First-principles data

When Σ11 (113)[1-10] symmetric tilt grain boundary of CaF2-structured CoSi2 with substitutional Ti on Co sites (GB solute coverage = 2.13 atoms nm⁻²) is calculated with LAK + Landauer transport (remark: the same calculation in r2SCAN missed its lab check on pure metals' clean boundaries; the solute changed the boundary's structure; may not be converged), the RA_doped − RA_clean is 0.26 fΩ m², the resistance–area product (RA) is 2.32 fΩ m², the mean electron reflectivity is 64.8 % and the Landauer conductance per unit area is 0.2797 ×10¹⁵ S/m².